First-principles data

Q: What does DFT (PBEsol) give for the band of the bend of OH bonded to Si (mixed with the motion of the slab's own bonds; Si-O stretch of OH bonded to Si; the lower in wavenumber of 2 such; 2 modes per cell) at the reacting site before the step O-HfCl3* + N2H4 → O-HfCl2(NHNH2)* + HCl (earlier: HfCl4 binds at O-H and loses Cl as HCl) on α-cristobalite SiO2(101) surface with 4.9 single silanol groups per nm² (cell area 1.6 nm²) (remark: such values missed their lab check in r2SCAN+rVV10; less sure, as it couples to atoms that were held)?
A: The intensity-weighted average harmonic wavenumber is 847 cm^-1.